DFT results

With r2SCAN, we obtain for CsNa2BN2 in I4/mmm a formation energy of -0.64 eV/atom.
With r2SCAN, we obtain for Rb2In4O7 in P-31m, trigonal a formation energy of -1.77 eV/atom.
Calculations on MgHg2Cd3Zn2 in Amm2, orthorhombic (wavelength: 450, thickness: 10) with r2SCAN, for the best-conducting or the mean polarisation yield an energy of the lowest plasmon for the best-conducting or the mean polarisation of 8.50 eV.
Calculations on CsSbCl6 (caesium hexachloroantimonate) in R-3, rhombohedral with r2SCAN+rVV10 yield a net magnetic moment of 0.00 μB/atom.
Calculations on SrBi2O4 in R-3m, rhombohedral with r2SCAN, of the electrons alone, at long wavelengths yield a birefringence of 0.229 and a refractive index of 2.126.
Calculations on CaThF6 in I213, cubic with r2SCAN yield a volume of 14.4 Å³/atom.
Calculations on HfMoTe in P4/nmm, tetragonal with r2SCAN+rVV10 yield a net magnetic moment of 0.00 μB/atom.
Calculations on BiGeSbO6 in P312 with DD-r2SCANH with spin-orbit coupling yield a calculated band gap of 3.95 eV.